Zn₂TeSe (P3m1)
functional: HSE06
theoretical direct band gap: 1.512 eV
experiment: ZnSe0.5Te0.5 (alloy, F-43m): band gap = 2.12 eV

FeSi (P2₁3), fixed RuSi cell
functional: RPBE
DOS within ~0.2 eV of E_F: 0.870 states/eV per atom
near-E_F spin polarization: -75.84 %
largest atomic spin magnetic moment: 1.204 Bohr magnetons